1. gas-phase reaction CH3C(O)OH + SiF(OSiH3)3 → HF + Si(OSiH3)3(OC(O)(CH3)), second reactant: a molecular model of a fluoride; surface modeled: silica: transition-state theory with Eckart tunneling on r2SCAN-D4//ωB97X-D3(BJ) (remark: not checked against measurements) decadic logarithm of the reaction rate constant in cm³ per molecule per second at 100 °C in the high-pressure limit -22.0, decadic logarithm of the reaction rate constant in cm³ per molecule per second at 200 °C in the high-pressure limit -20.7, decadic logarithm of the reaction rate constant in cm³ per molecule per second at 300 °C in the high-pressure limit -19.9, decadic logarithm of the reaction rate constant in cm³ per molecule per second at 400 °C in the high-pressure limit -19.2